First-principles data

SevenNet-0 (machine-learned potential) predicts that ordered ZrSn0.5Si0.5O4 (space group Pmmm) has an atomic volume of 12 Å3/atom.